Simulation summary

Crystal & Space group & Case & Method & Remark & Result \\
\hline
wolframite-type ScTaO4 & P2/c & Al substituting for Ta, 1 in 4 & DFT (r2SCAN) & - & net spin magnetic moment per cell 2 μB; largest on-site spin moment 0.740 μB \\
Sc₃P & Pnma & neutral V_Sc (14-fold site), 32-atom cell, Sc-rich & DFT (LDA) & doubtful: it includes the strain energy of another functional's geometry & formation energy 2.8 eV \\
Sr₄SbTe₂Cl & I4/mmm & - & PBEsol+D3(BJ) & doubtful: it includes the strain energy of another functional's geometry & E_form -1.8 eV atom⁻¹ \\
(11-20) In₂GaPSb₂ surface & P3m1 & 8.7 Å film & HSEsol & - & calculated band gap 1.3 eV \\
Sc2RuNi & P4/mmm & (110) surface, 9.0 Å film & DFT (r2SCAN) & - & surface formation energy 1.9 J m-2 \\
WVS4 & Pmma & sheet, 2 layers & BEEF-vdW & - & vacuum work function 6.2 eV \\
LaAu₆ & C2/c & neutral V_Au (site 1 of 3), 28-atom cell, Au-rich & DFT (PBEsol) & - & formation energy 0.9 eV \\
(100) Mg₃Si₂ surface & P4₃2₁2 & 5.2 Å film & MS-PBEl & - & density of states within about 0.2 eV of the Fermi energy 0.219 states/eV per atom \\